| Crystal | Symmetry | Theory | Calculated bandgap [eV] |
|---|---|---|---|
| PbSr2 | Pnma | DFT-HSE06 | 0.26 |
| ZrFe4Ga8 | I4/mmm | DFT-HSE06 | 0.00 |
| InLi4O6Sb | C2 | DFT-HSE06 | 4.85 |
| B2BaO6Pb | R-3 | DFT-HSE06 | 3.55 |